Computed values

DD-r²SCAN gives a Hf interstitial (Hfᵢ) in monoclinic hafnia (μ_tot(q = +2) = 0 μB, μ_tot(q = +1) = 1 μB) a double donor level (+2/+1) above Ev of 4.73 eV and a double donor level (+2/+1) below Ec of 1.85 eV.
HSE06 hybrid DFT gives Mo-site Fe in free-standing 2H-MoS₂ single layer (remark: such values missed their lab check) an acceptor level (0/-1) above Ev of 1.18 eV, an acceptor level (0/-1) below Ec of 1.04 eV, a defect level ε(0/-1) with respect to the vacuum level of -5.20 eV, a double acceptor level (-1/-2) above Ev of 2.39 eV, a double acceptor level (-1/-2) below Ec of -0.17 eV and a defect level ε(-1/-2) with respect to the vacuum level of -3.99 eV.
DD-r²SCAN predicts that Pd at the Si position (Pd_Si) in 4H-silicon carbide (hexagonal Si site, spin moment 0 μB in charge state +2 and 1 μB in charge state +1) has a double donor level (+2/+1) above Ev of 0.46 eV and a double donor level (+2/+1) below Ec of 3.04 eV.
HISS predicts that Bi at the Si position (Bi_Si) in β-silicon nitride (space group P6₃/m, hexagonal) (μ_tot(q = -2) = 1 μB, μ_tot(q = -3) = 0 μB) (remark: it has rearranged away from the named sites; this method missed its lab check) has a triple acceptor level (-2/-3) above Ev of 5.76 eV and a triple acceptor level (-2/-3) below Ec of 0.86 eV.